DFT results

r2SCAN+rVV10 run on α-cristobalite SiO2(101) with 4.9 Si-CH3 per nm² and adsorbed WF6, intact molecule, surface coverage 0.61 nm^-2 (remark: at best metastable, as a reacted form is lower in r2SCAN+rVV10) finished: d_min(W_ads···H_surf), nonbonded = 3.48 Å, largest adsorption-induced change in W-F bond length = -0.003 Å
r2SCAN+rVV10 run on WOCl4 at the mono-H-terminated Si(111) surface, one H per topmost Si, intact molecule, surface coverage 0.87 nm^-2 (remark: the gap nearly closes, so it's sensitive to the cell and method) finished: d_min(W_ads···H_surf), nonbonded = 2.68 Å, largest adsorption-induced change in W-Cl bond length = 0.009 Å, largest adsorption-induced change in W-O bond length = -0.001 Å